Ca₂SeSO₆ in No. 31 / MACE-MPA-0 (machine-learned potential) / formation energy: -2.2 eV per atom